Simulation summary

triclinic ordered Hf0.75Zr0.25O2 (P1, #1) | hybrid DFT (HSE06) | atomic volume: 11.2 Å³/atom
tetragonal B2EuRh2 (I4/mmm, #139) | DFT (PBE) | atomic volume: 15.3 Å³/atom
orthorhombic BaHf2O5 (Cmmm, #65) | DFT (PBE) | E_form: -3.29 eV per atom
orthorhombic AgCs2I3 (Cmc2_1, #36) | DFT (PBE) | calculated E_g: 2.68 eV
tetragonal ordered In0.75Al0.25N (I-42m, #121) | DFT (r2SCAN) | magnetization M: 0.00 μ_B/atom
triclinic Br6Cu2Sn (P-1, #2) | G0W0 with the Wannier-Mott model (from r²SCAN) | lowest direct exciton energy (G0W0+BSE): 0.40 eV
Eu2AlTaO6 (I4/m) | DFT (PBE) | atomic volume: 12.0 Å³/atom
hexagonal Co4MnTh (P-6m2, #187), double counting: fixed, kelvin: 600 | PBEsol+DMFT at 600 K with a fixed double counting, paramagnetic | DMFT gap in the paramagnetic phase: 0.0 eV | maximum single-axis long-lived local moment of the paramagnetic phase from DMFT: 3.0 Bohr magnetons | largest equal-time local moment along one axis in DMFT: 3.27 Bohr magnetons